First-principles data

Q: What does DFT-r2SCAN give for Ru4InSr10O20 in I4/m, #87?
A: The Ru–O nearest-neighbor distance is 1.90 Å, the In–O nearest-neighbor distance is 2.09 Å and the Sr–O nearest-neighbor distance is 2.37 Å.

Q: What does DFT-r2SCAN give for Ac3TaO7 in Cmcm?
A: The Ta–O nearest-neighbor distance is 2.00 Å and the Ac–O nearest-neighbor distance is 2.42 Å.

Q: What does DFT-r2SCAN give for Mn2BaAsP in I4mm, #107?
A: The Mn–P nearest-neighbor distance is 2.45 Å, the Mn–As nearest-neighbor distance is 2.54 Å and the Ba–P nearest-neighbor distance is 3.46 Å.

Task: estimate the DFT-r2SCAN result for Ni3B in I-4, #82.
Answer: Ni–B nearest-neighbor distance 2.04 Å

Q: What does r²SCAN+U give for CaNi2O3(O2) in Pmmn?
A: The O–O nearest-neighbor distance is 1.47 Å, the Ni–O nearest-neighbor distance is 1.81 Å and the Ca–O nearest-neighbor distance is 2.30 Å.

Q: What does DFT-r2SCAN give for Y3TiAl8 in R3m?
A: The Al–Al nearest-neighbor distance is 2.69 Å, the Y–Al nearest-neighbor distance is 3.12 Å and the Ti–Al nearest-neighbor distance is 3.16 Å.

Task: estimate the DFT-r2SCAN result for SnIr5Sc2Si2 in P4/mbm, #127.
Answer: Ir–Si nearest-neighbor distance 2.39 Å, Sc–Si nearest-neighbor distance 2.69 Å and Ir–Sn nearest-neighbor distance 2.76 Å

Q: What does r²SCAN+rVV10 give for SrRa2S3 in P-3m1, #164?
A: The Sr–S nearest-neighbor distance is 3.08 Å and the Ra–S nearest-neighbor distance is 3.26 Å.

Task: estimate the DFT-r2SCAN result for Ti3Mn3S8 in R-3m, #166.
Answer: Mn–S nearest-neighbor distance 2.35 Å and Ti–S nearest-neighbor distance 2.46 Å

Q: What does r²SCAN+U give for Co2O3F in Cmce, #64?
A: The Co–O nearest-neighbor distance is 1.75 Å and the Co–F nearest-neighbor distance is 2.04 Å.

Task: estimate the DFT-r2SCAN result for Ni9Ti2Y in P4/mmm, #123.
Answer: Ti–Ni nearest-neighbor distance 2.48 Å, Ni–Ni nearest-neighbor distance 2.50 Å and Y–Ni nearest-neighbor distance 2.59 Å

Task: estimate the DFT-r2SCAN result for Li3Sc2PuS6 in C2/m.
Answer: Li–S nearest-neighbor distance 2.58 Å, Sc–S nearest-neighbor distance 2.60 Å and Pu–S nearest-neighbor distance 2.75 Å